Calculations on Ba3SiS2O3 (space group R3m, #160) with DD-r2SCANH yield a median optical excitation energy of 9.684 eV.

Calculations on a Co dopant on a Si site (CoSi) in pyrochlore-type indium pyrosilicate (1 in 8) with HISS (remark: doubtful) yield a calculated largest gap near EF of 3.610 eV.

Calculations on a neutral O vacancy in KBa2O6I (space group R-3) (30-atom cell, from the pure elements) with r2SCAN yield a formation energy E_f of 2.7 eV.

Calculations on GaInTi2 (space group P4/mmm, #123) with r2SCAN yield a V/N of 17 Å³ per atom.